With optB88-vdW on rev-vdW-DF2 geometries, we obtain for an ordered monolayer of the alkene C14H12 (Ge-H* + R-CH=CH2 → Ge-CH2CH2R*, R = biphenyl-4-yl) on (2×1) phase of H on Ge(100) with all dimers doubly occupied (one H per dimer atom) (molecules packed at 3.13 per nm², 2 to a cell) (remark: not checked against measurements) an energy of reaction per attached molecule starting from the unfunctionalised substrate and the gas (negative if downhill) of -2.07 eV. Calculations on the Nb–O complex (Nb_Mo–O_S) in 2H-MoS2 (2H polytype, at the measured lattice, charge -1, atom: Nb with 1 O at 2.08 Å and 5 S at 2.44 to 2.45 Å, part of the defect) with r2SCAN ΔSCF (remark: such values missed their lab check, which had only other elements) yield a Nb 3d core-level binding energy shift relative to substitutional Nb on the Mo site in charge state -1 of 0.24 eV, an initial-state component of the Nb 3d XPS chemical shift, referenced to niobium substituting for molybdenum in the -1 charge state of 0.22 eV and a final-state screening term in ΔEB(Nb 3d) relative to Nb_Mo(q = -1) of 0.02 eV. Calculations on Zr migration by the vacancy mechanism in RhAl (Pm-3m) (on Rh's site, paired with a vacancy of Rh) with DFT (r2SCAN) yield a net Bader charge of the Zr atom in the transition state of 0.95 e, a μ(Zr) at the transition state of 0.41 μB, a relaxation volume ΔV_rel at the transition state of 14.7 Å3, a minimum Zr-Al distance at the transition state of 2.71 angstrom and a minimum Zr-Rh distance at the transition state of 2.89 angstrom. Calculations on Si at a Σ = 13 (510)[001] symmetric tilt GB in body-centred cubic W (areal solute density 1/0.77 nm⁻²) with RPBE (remark: the same calculation in r2SCAN missed its lab check) yield a minimum segregation energy over all sites, relative to a substitutional site in bulk W (negative if bound) of -1.89 eV. Calculations on a Br interstitial defect (Br_i) in WN (Pm-3m) (most stable site, Br takes a site of N and pushes that atom out, Br next to 3 W and 7 N, host N/W displaced off the lattice sites) with DFT (r2SCAN) yield a closest Br-W contact of 2.38 angstrom, a closest Br-N contact of 2.61 angstrom, a d(Br–V_N) with the vacancy at the nearest ideal N site of 0.42 angstrom and a distance from Br to the nearest W vacancy of 1.6 angstrom. With PBEsol ΔSCF on r2SCAN+rVV10 geometries, we obtain for a C atom (bonded to 3 H and C) of intact adsorbed MeCHO on surface-hydroxylated anatase TiO2(001) (4.7 OH_t/nm²) (coverage = 0.78/nm2) (remark: not checked against measurements; the real surface's full reconstruction is left out; at best metastable, as a reacted form is lower) a core-level C 1s binding-energy shift (relative to C bonded to 3 H and C in gaseous MeCHO) of -0.32 eV. With DD-PBE0 on HSE06 geometries, we obtain for the N–Si complex (N_As–Si_Ga) in GaAs (charge 0, spin 1/2, about Cs symmetry, nucleus: Ga with 1 N at 2.16 Å and 3 As at 2.50 to 2.51 Å, 3.34 Å from the atom with the most spin, mean of 2 alike) (remark: this charge is never the stable one; probably depends on the cell's size) a local spin population from Voronoi analysis of 0.065 electrons. With hybrid DFT (HSE06), we obtain for a near-interface V_C for SiO2 on polar-face 4H-SiC (model 3) (3.2 Å into the 4H-SiC from interface 2, the C face, (000-1), of 4H-SiC against SiO2, at a site bonded to 4 Si, Fermi level at the VBM of 4H-SiC, against graphite) (remark: one site in one model; includes a wider rearrangement of the stack; involves a charge that breaks a bond of the interface's own; not checked against measurements) a defect formation energy E_f for q = 0 of 4.22 eV. With r2SCAN+rVV10, we obtain for the etch step (*O)3Si(OH) + HF(g) + NH3(g) → (*O)2SiF(OH) + *OH + NH3(g) (HF breaking the Si-O back bond, with NH3 as the proton's relay) on α-cristobalite SiO2(101) with 4.9 Q3 silanols per nm² (1.63 nm² supercell) (remark: this method missed its lab check on barriers; a barrierless path may exist; a higher saddle may lie on the way; the product is barely a minimum; the saddle covers only a later part of the step; the saddle covers only part of the step) a reverse barrier height referenced to the adsorbed products of 0.00 eV. Calculations on S incorporated on the O sublattice (S_O) in ordered Hf0.5Zr0.5O2 (Pc) (O site, 2 Hf + 2 Zr neighbours at a mean 2.19 Å, net moment 1 μB at charge +5 and 0 μB at charge +4, metastable form at charge +4) with DFT (r2SCAN) (remark: it has rearranged away from the named sites; one charge is never the lowest (negative U); an unsure charge correction; a lower structure may be missing; the host also self-traps holes; such energies were too low in their lab check) yield a vertical optical ionization energy, hole to the valence band, initial charge state +5 of 2.50 eV. With hybrid DFT (HSE06), we obtain for a vacant In site with 2 hydrogen atoms introduced, located close to where amorphous Al2O3 meets the (001) face of bixbyite In2O3 (at a depth of 3.7 Å from interface 1 in bixbyite In2O3) (remark: one site in one model; this method missed its lab check) a charge-transition level (+2/0) above the valence band edge of bixbyite In2O3 of 0.98 eV, a charge-transition level (+2/-1) above the valence band edge of bixbyite In2O3 of 0.99 eV and a charge-transition level (0/-1) above the valence band edge of bixbyite In2O3 of 1.00 eV. With DD-PBE0, we obtain for interstitial O in amorphous Ga-Zn oxide (Ga:Zn = 1:1) (at a site where it rests at charge 0 as a peroxide ion, with O bonded to Ga at 1.93 Å, Zn at 2.02 Å, and O bonded to Zn at 1.96 Å, Zn at 1.96 Å) (remark: a learned potential made the glass; not checked against measurements, and a related check on crystals missed; one site in one model; may include the glass's own relaxation) a transition level ε(0/2-) measured down from the CBM of 1.95 eV and a transition level ε(0/2-) measured from the VBM of 2.46 eV.